W monomer on Ta(110) with a quarter of the first-layer atoms replaced by Al
functional: r²SCAN+rVV10
remark: the added element's arrangement is assumed
energy change on exchange with a surface atom: -1.413 eV

Ru monomer on W(110) with a quarter of the first-layer atoms replaced by Ga
functional: r²SCAN+rVV10
remark: the added element's arrangement is assumed
energy change on exchange with a surface atom: -0.662 eV

Co monomer on Cu(100) with a quarter of the first-layer atoms replaced by Mn
functional: PBEsol
remark: the added element's arrangement is assumed
energy change on exchange with a surface atom: -0.212 eV

Ru monomer on Mo(110) with a quarter of the first-layer atoms replaced by Pd
functional: r²SCAN+rVV10
remark: the added element's arrangement is assumed
energy change on exchange with a surface atom: -0.688 eV

Ru adatom on a pseudomorphic monolayer of Ni on Ru(0001)
functional: PBEsol
remark: the adatom is metastable, as it's lower once it enters or rearranges the surface; it's partly embedded in the top layer; the added element's arrangement is assumed
energy change on exchange with a surface atom: -0.518 eV

Mo monomer on Co(0001) with a quarter of the first-layer atoms replaced by Ta
functional: RPBE
remark: the added element's arrangement is assumed
energy change on exchange with a surface atom: 0.606 eV

lone Ir adatom on an Ga-doped Ir(111) surface (1/4 of top-layer sites substituted)
functional: r²SCAN+rVV10
remark: the added element's arrangement is assumed
energy change on exchange with a surface atom: -2.005 eV